At the DFT (r2SCAN) level, tetragonal Ge3SnSe2Te2 in #99 (uniaxial strain ∥ [110]: +0.8%) shows a volume of 26.7 Å³/atom.
At the DFT (PBEsol) level, MgHg2ZnTe4 in I-4 shows a volume of 32.5 Å³/atom.